We ran transition-state theory on ωB97M-V//r²SCAN+rVV10 on tetrakis(dimethylamido)hafnium adsorbed on a full inhibitor layer of bis(dimethylamino)dimethylsilane (bound by SiMe2(NMe2)2 + H* → SiC4H12N* + C2H7N; 3.1 per nm²), less one molecule per cell, on a-Ta2O5 (4.7 OH/nm²) (1.27 nm² supercell, gas pressure 10 Pa) (remark: not checked against measurements; one patch of a glass that a learned potential made; the slab has a lower form; with estimated vibrations) and found that its log10 of the equilibrium fractional coverage by the intact molecule, ignoring reactions (250 °C) is -6.1.

When WCl5 adsorbed on a full inhibitor layer of acetic acid (bound by AcOH + OH* → C2H3O2* + H2O; 3.4 per nm²) on amorphous SiO2 with 4.1 OH per nm² (1.45 nm² cell, gas at 10 Pa) is calculated with transition-state theory on rev-vdW-DF2//r²SCAN+rVV10 (remark: not checked against measurements; one patch of a glass that a learned potential made; the slab has a lower form; with estimated vibrations), the log10 of the equilibrium fractional coverage by the intact molecule, ignoring reactions (400 °C) is -5.7.

We ran transition-state theory on r²SCAN+rVV10 on bis(ethylcyclopentadienyl)ruthenium adsorbed on a full inhibitor layer of aniline (bound by aniline → C6H6N* + ½ H2; 1.9 per nm²) on bare Ru(0001) slab (1.57 nm² supercell, gas pressure 10 Pa) (remark: not checked against measurements; with estimated vibrations) and found that its log10 of the equilibrium fractional coverage by the intact molecule, ignoring reactions (250 °C) is -5.2.

We ran transition-state theory on optB88-vdW//r²SCAN+rVV10 on H2 adsorbed on amorphous Al2O3 with 7.2 OH per nm², carrying the product of MoCl5 → MoCl4* + Cl* (with one of the surface's O pulled off it and onto the Mo in the product's settled form, so that the unit has no bond to the surface) (1.11 nm² supercell, gas pressure 10 Pa) (remark: not checked against measurements; one patch of a glass that a learned potential made; the precursor's own reaction is doubtful; the slab has a lower form) and found that its log10 of the equilibrium fractional coverage by the intact molecule, ignoring reactions (250 °C) is -6.8.